DFT results

orthorhombic Ni₅Sr (Cmcm); DFT-r2SCAN; largest atomic moment 0.73 μB; magnetisation 0.36 T; size of the spin polarisation at Fermi level 59 %; lead of parallel spins over the best other order 29 meV per magnetic atom
trigonal CoS₂Zn (P3m1); DFT-r2SCAN; net moment 0.00 μB per atom
hexagonal BFe₄Lu (P6/mmm); DFT-r2SCAN; density 8.89 g/cm³; energy above competing phases 34 meV/atom; cohesive energy 5.05 eV/atom; states at Fermi level 0.36 per eV per atom
hexagonal Cr₃KS₃ (P6₃/m); DFT-r2SCAN; net moment 0.00 μB per atom